Simulation summary

Crystal  Symmetry  Theory  Incompressibility [GPa]
Cr1 Fe2 O5  C2/c  r2SCAN+U  204
F1 Mn6 O11  C2  r2SCAN+U  217
C15H17N3O  P-1  r2SCAN+rVV10  13
O8 Pd1 Sn2 Sr2  C2/m  DFT-r2SCAN  113
MgZn2-type LuOs₂  -  DFT-r2SCAN  239
H1 Si3 Y5  P6₃/mcm  DFT-r2SCAN  81
La2CSe  R-3m  DFT-r2SCAN  83
TaRh8  I4/mmm  DFT-r2SCAN  277
PdAu6Sn  P-6m2  DFT-r2SCAN  138
Ba2 Bi4 In2 Sr1  C2/m  r2SCAN+rVV10  30
Pt7 Ta1  C2/m  DFT-r2SCAN  274
C₂₈H₂₂CuN₈O₆  P1̄  r2SCAN+rVV10  21